Calculated properties

Calculations on Ca2GeO4 (space group Ama2) with rigid-ion Morse (force field) yield a softest optical mode frequency at q = 0 (negative if unstable) of 72.90 cm⁻¹.